DFT results

trigonal Ti-Ag-Al compound Ti2AgAl3 (11-20) (P3m1), thickness t = 7.3 Å; DFT-r2SCAN; work function: 3.84 eV